First-principles data

1. Pb$_4$SnS$_3$Se$_2$ (Cm), phosphorus atom occupying a selenium lattice site (next to 6 Pb), 1 in 6: r2SCAN lattice constant a 14.11 angstrom, unit-cell edge length b 4.232 angstrom, length of lattice vector c 10.38 angstrom, mean distance between the dopant and its 6 nearest neighbours 2.905 angstrom, ΔV/V (per-atom volumes) -2.153 %
2. TiNbCN (P$\bar{6}$m2): r2SCAN lattice constant a 3.617 angstrom, length of lattice vector c 12.95 angstrom
3. 2H-tantalum diselenide, oxygen atom occupying a selenium lattice site, 1 in 16: r2SCAN+D3(BJ) lattice constant a 3.417 angstrom, length of lattice vector c 13.00 angstrom, mean distance between the dopant and its 3 nearest neighbours 2.064 angstrom, ΔV/V (per-atom volumes) -1.459 %
4. YSc2InN4 (P2/m): HSE06 lattice constant a 5.644 angstrom, unit-cell edge length b 3.284 angstrom, length of lattice vector c 5.702 angstrom, ρ 5.836 g/cm3, average distance from each atom to its closest neighbor 2.284 angstrom, conventional-cell β 109.7 deg
5. ZrNi$_{12}$ (I4/mmm): r2SCAN lattice constant a 8.016 angstrom, length of lattice vector c 4.633 angstrom
6. MnIr$_3$Al$_2$ (P$\bar{3}$m1), germanium atom occupying an aluminum lattice site, 1 in 12: r2SCAN lattice constant a 4.252 angstrom, length of lattice vector c 5.228 angstrom, mean distance between the dopant and its 8 nearest neighbours 2.589 angstrom, ΔV/V (per-atom volumes) 0.366 %
7. Ca$_2$Pt$_2$In$_3$Sn (Cm), zinc atom occupying an indium lattice site (next to 5 Ca, 3 In, 3 Pt and 1 Sn), 8.33% Zn: r2SCAN lattice constant a 10.58 angstrom, unit-cell edge length b 4.419 angstrom, length of lattice vector c 7.683 angstrom, mean distance between the dopant and its 12 nearest neighbours 3.124 angstrom, ΔV/V (per-atom volumes) -0.836 %
8. Ag2SiS3 (P21/c), Pt substituting for Ag (4-fold site), 1 in 8: r2SCAN lattice constant a 6.578 angstrom, unit-cell edge length b 6.763 angstrom, length of lattice vector c 12.72 angstrom, mean distance between the dopant and its 4 nearest neighbours 2.423 angstrom, ΔV/V (per-atom volumes) -1.322 %
9. VW$_2$Si$_6$ (C222): r2SCAN lattice constant a 4.579 angstrom, unit-cell edge length b 7.961 angstrom, length of lattice vector c 6.456 angstrom
10. CdZn$_4$Se$_4$Te (Imm2): HSE06 lattice constant a 4.141 angstrom, unit-cell edge length b 4.159 angstrom, length of lattice vector c 29.45 angstrom, ρ 5.353 g/cm3, average distance from each atom to its closest neighbor 2.517 angstrom, closest atom–atom distance 2.485 angstrom
11. cubic tin dioxide (Pa$\bar{3}$), silicon atom occupying an oxygen lattice site, 3.12% Si: HSE06 lattice constant a 5.154 angstrom, mean distance between the dopant and its 3 nearest neighbours 2.187 angstrom, ΔV/V (per-atom volumes) 4.042 %
12. iridium oxide (P4$_2$/mnm), scandium atom occupying an iridium lattice site, 1 in 8: r2SCAN lattice constant a 4.523 angstrom, length of lattice vector c 3.162 angstrom, mean distance between the dopant and its 6 nearest neighbours 2.049 angstrom, ΔV/V (per-atom volumes) 1.564 %